DFT results

1. non-crystalline InGaZnO<sub>4</sub>, O atom (bonded to 1 In and 2 Ga; 3.05 Å from the defect) at an O vacancy holding one H (charge -1; as H on metal; the missing O was bonded to 3 In and 1 Ga; nearest metals Ga at 2.0 Å, Ga at 2.2 Å, In at 2.3 Å, In at 2.3 Å and In at 2.9 Å): LAK on r²SCAN geometries (remark: such values missed their lab check; a learned potential made the glass; metals trap two of the electrons, and in HSE06 such forms are almost never as stable as charge +1; includes a lasting rearrangement of the glass) electric quadrupole coupling constant C_Q of the O-17 nucleus 3.31 MHz
2. HfO<sub>2</sub> in the monoclinic P21/c phase, polar-phase (001) in-plane lattice, ε<sub>∥</sub> = -3%, this phase in its lowest-energy epitaxial orientation: r²SCAN+rVV10 effective coordination of Hf atoms 6.6, d<sub>mean</sub>(Hf), bond length 2.099 Å, effective coordination of O atoms 3.4, d<sub>mean</sub>(O), bond length 2.099 Å
3. aqueous Si(GeH3)2(OH)-H, before any attack on the bond shown by the dash: ωB97M-V/SMD//B3LYP-D4 Si-H Wiberg bond order (bond to the leaving group) 0.93, intrinsic atomic orbital partial charge on the central silicon atom 0.78 e, IAO atomic charge on the departing H atom -0.14 e, E<sub>HOMO</sub> -9.087 eV, E(LUMO) (may correspond to a diffuse state) 0.900 eV
4. (110) surface of molybdenum carrying 3.6 Br per nm² on the terrace, etch step *MoBr + *Br → MoBr2(g) (the Mo is an adatom, and takes Br from the terrace), 1.12 nm² supercell: transition-state theory on r²SCAN+rVV10 (remark: not checked against measurements; the products lie above the transition state) log10 of the barrier-crossing rate constant in s⁻¹ at 25 °C 7.5, log10 of the barrier-crossing rate constant in s⁻¹ at 250 °C 9.7, log10 of the barrier-crossing rate constant in s⁻¹ at 600 °C 10.8
5. gaseous ReI, name: rhenium monoiodide: PBE0-D3(BJ)//ωB97X-D3(BJ) (remark: a ground state's spin is unsure) spin-state electronic energy gap (quintet minus septet) 0.36 eV
6. gaseous PO2Cl, name: chlorodioxophosphorus: ωB97M-V//ωB97X-D3(BJ) (remark: not checked against measurements) vertical IE 12.43 eV, AIE 12.05 eV, vertical first electron affinity 0.55 eV, EA_ad 2.10 eV, negative-ion vertical detachment energy 3.45 eV
7. amorphous indium gallium zinc oxide with an atomic ratio of In:Ga:Zn = 1:3:2, O atom (bonded to 3 Ga at 1.86 to 1.89 Å), undefected host, quenched structure no. 1: LAK on r²SCAN geometries (remark: such values missed their lab check; a learned potential made the glass) electric quadrupole coupling constant C_Q of the O-17 nucleus 5.31 MHz
8. the reaction WCl6(g) + 7/2 SiH3N(CH3)2(g) → WSi2(s) + 3/2 SiCl4(g) + 7/2 HN(CH3)2(g) + 7/2 H2(g): optB88-vdW//rev-vdW-DF2 (remark: this method missed its lab check, putting depositions too far uphill) E<sub>elec</sub>(products) − E<sub>elec</sub>(reactants) -3.08 eV, ΔG<sub>rxn</sub> (200 °C, each gas at 1 bar) -5.08 eV, ΔG<sub>rxn</sub> (300 °C, each gas at 1 bar) -5.52 eV, ΔG<sub>rxn</sub> (400 °C, each gas at 1 bar) -5.94 eV